First-principles data

We ran harmonic transition-state theory on rev-vdW-DF2 on the formation of SiH3SiHSiH3* and H* from Si3H8* on the Co/Si-terminated CoSi(100) slab with PF3 preadsorbed at a surface density of 4.3 nm⁻² (slab cell with a surface area of 1.17 nm²) (remark: this method missed its lab check on clean surfaces' barriers; further bonds break past the saddle) and found that its lg(k_fwd/s⁻¹) at 200 °C is -1.5, its lg(k_fwd/s⁻¹) at 300 °C is 0.8, its lg(k_fwd/s⁻¹) at 400 °C is 2.5 and its log10 of the reactive sticking coefficient at 300 °C, neglecting site blocking by the layer is -7.0.
We ran harmonic transition-state theory on rev-vdW-DF2 on the reaction Ru(EtCp)(dmpd)* → Ru(cyclo[C(CH2CH3)CCHCHCH])(dmpd)* + H* on Ru(10-15) precovered with 5.9 CO per nm² (1.69 nm² cell, dmpd: 2,4-dimethylpentadienyl) (remark: this method missed its lab check on clean surfaces' barriers; the barrier may be too high, as the path starts above the reactants' lowest state; may be too fast, as any rise to the separated fragments isn't counted) and found that its lg(k_fwd/s⁻¹) at 200 °C is -2.4, its lg(k_fwd/s⁻¹) at 300 °C is 0.4 and its lg(k_fwd/s⁻¹) at 400 °C is 2.4.
We ran harmonic transition-state theory on RPBE//rev-vdW-DF2 on the reaction Ir(CH3C(O)CHC(CH2)O)(acac)* → Ir(acac)* + CH3C(O)CHC(CH2)O* on Ir(100) (acac: acetylacetonate) (remark: the barrier may be far too high, as the path may not begin at the reactant's lowest pose) and found that its lg(k_fwd/s⁻¹) at 200 °C is 8.2, its lg(k_fwd/s⁻¹) at 300 °C is 9.4, its lg(k_fwd/s⁻¹) at 400 °C is 10.2 and its log10 of the backward rate constant in site⁻¹ s⁻¹ at 300 °C and unit coverages is 9.6.
When the reaction vtms* → Si(CH3)3* + CH2CH* on Al/Cu-terminated θ-CuAl2(101) (vtms: vinyltrimethylsilane, SiC5H12) is calculated with harmonic transition-state theory on r2SCAN+rVV10//rev-vdW-DF2 (remark: the same calculation in rev-vdW-DF2 missed its lab check on barriers; the surface itself rearranges), the lg(k_fwd/s⁻¹) at 200 °C is 0.1, the lg(k_fwd/s⁻¹) at 300 °C is 2.2, the lg(k_fwd/s⁻¹) at 400 °C is 3.7, the log10 of the backward rate constant in site⁻¹ s⁻¹ at 300 °C and unit coverages is 0.9 and the log10 of the probability of reaction per surface impingement from the gas at 300 °C is -7.1.
We ran harmonic transition-state theory on r2SCAN+rVV10//rev-vdW-DF2 on the dissociation of adsorbed (CH3)3CNH2 into adsorbed (CH3)3CNH and H on Mo(110) at an EtCp precoverage of 2.3 nm⁻² (slab cell with a surface area of 1.75 nm²) (remark: the same calculation in rev-vdW-DF2 missed its lab check on clean surfaces' barriers; may be too fast, as any rise to the separated fragments isn't counted) and found that its lg(k_fwd/s⁻¹) at 200 °C is 6.2, its lg(k_fwd/s⁻¹) at 300 °C is 7.3 and its lg(k_fwd/s⁻¹) at 400 °C is 8.1.
When the reaction Al(CH3CH(CH2)CH3)(Me-amd)* → Al(Me-amd)* + CH3CH(CH2)CH3* on Al-terminated NiAl(100) (Me-amd: N,N'-dimethylacetamidinate) is calculated with harmonic transition-state theory on r2SCAN+rVV10//rev-vdW-DF2 (remark: the same calculation in rev-vdW-DF2 missed its lab check on barriers), the lg(k_fwd/s⁻¹) at 200 °C is -5.4, the lg(k_fwd/s⁻¹) at 300 °C is -2.1, the lg(k_fwd/s⁻¹) at 400 °C is 0.2 and the log10 of the backward rate constant in site⁻¹ s⁻¹ at 300 °C and unit coverages is -2.6.
When the reaction Al(CH3CH(CH2)CH3)3* + Ni(tmeda)Cl2* → Al(CH3CH(CH2)CH3)3Cl* + Ni(tmeda)Cl* on Al-terminated Ni2Al3(10-11) (tmeda: tetramethylethylenediamine) is calculated with harmonic transition-state theory on rev-vdW-DF2 (remark: this method missed its lab check on barriers; the barrier may be far too high, as the path may not begin at the reactant's lowest pose; only an estimate, as no saddle converged), the log10 of the site-normalized forward rate constant in s⁻¹ at unit coverages, 200 °C is 9.0, the log10 of the site-normalized forward rate constant in s⁻¹ at unit coverages, 300 °C is 9.8, the log10 of the site-normalized forward rate constant in s⁻¹ at unit coverages, 400 °C is 10.4 and the log10 of the backward rate constant in site⁻¹ s⁻¹ at 300 °C and unit coverages is 6.3.
We ran harmonic transition-state theory on RPBE//rev-vdW-DF2 on the reaction Ni(tmeda)Cl2* → NiCl2* + tmeda* on Ni/Si-terminated NiSi(111) precovered with 3.9 I per nm² (1.54 nm² cell, tmeda: tetramethylethylenediamine) (remark: the path may rise further; only an estimate, as no saddle converged; may be too fast, as any rise to the separated fragments isn't counted; may be bound too weakly, as this method favours another spin; the reactant is unbound in this method, so this means little) and found that its lg(k_fwd/s⁻¹) at 200 °C is 4.0, its lg(k_fwd/s⁻¹) at 300 °C is 5.4 and its lg(k_fwd/s⁻¹) at 400 °C is 6.3.
When *AlH(CH3)2 → *AlH(CH3) + *CH3 on RhAl(110) (Al/Rh-terminated, Rh precoverage 15.8 nm⁻²) (slab cell with a surface area of 1.01 nm²) is calculated with harmonic transition-state theory on rev-vdW-DF2 (remark: this method missed its lab check on clean surfaces' barriers; a bond is so stretched that an adsorbate may be little more than its pieces; a pose with a barely broken bond is lower; an adsorbed state may be short-lived; it may split as it lands; the barrier may be far too high, as the top wasn't joined to the reactant; no saddle, as the path falls straight to the products), the lg(k_fwd/s⁻¹) at 200 °C is 9.2, the lg(k_fwd/s⁻¹) at 300 °C is 9.6 and the lg(k_fwd/s⁻¹) at 400 °C is 10.0.
When the cleavage of adsorbed SiHCl3 to adsorbed SiHCl2 plus adsorbed Cl on Ru/Si-terminated CsCl-type RuSi(110) precovered to 16.5 Ru per nm² (slab cell with a surface area of 0.97 nm²) is calculated with harmonic transition-state theory on rev-vdW-DF2 (remark: this method missed its lab check on clean surfaces' barriers; the program warned about an electronic state; an adsorbed state may be short-lived; it may split as it lands; the saddle is mainly another motion than the bond's breaking; further bonds break past the saddle), the lg(k_fwd/s⁻¹) at 200 °C is 11.3, the lg(k_fwd/s⁻¹) at 300 °C is 11.5 and the lg(k_fwd/s⁻¹) at 400 °C is 11.7.
We ran harmonic transition-state theory on rev-vdW-DF2 on the reaction TaCpN* + H* → TaN* + CpH* on N-terminated ε-TaN(10-11) (remark: this method missed its lab check on barriers; the saddle is only one stage's, and another may be higher; DFT didn't follow the whole path) and found that its log10 of the site-normalized forward rate constant in s⁻¹ at unit coverages, 200 °C is -20.5, its log10 of the site-normalized forward rate constant in s⁻¹ at unit coverages, 300 °C is -14.7, its log10 of the site-normalized forward rate constant in s⁻¹ at unit coverages, 400 °C is -10.6 and its log10 of the backward rate constant in site⁻¹ s⁻¹ at 300 °C and unit coverages is -1.0.
When the N2H4* + F* → NH2NH* + HF* step on the (100) surface of HfN with mixed Hf/N termination is calculated with harmonic transition-state theory on r2SCAN+rVV10//rev-vdW-DF2 (remark: the same calculation in rev-vdW-DF2 missed its lab check on barriers; freeing the products takes more than this barrier; a lower minimum lies just before the saddle; probably too high; no saddle, and the path may rise further; a reactant or product has no intact minimum), the log10 of the site-normalized forward rate constant in s⁻¹ at unit coverages, 200 °C is -1.3, the log10 of the site-normalized forward rate constant in s⁻¹ at unit coverages, 300 °C is 1.4 and the log10 of the site-normalized forward rate constant in s⁻¹ at unit coverages, 400 °C is 3.3.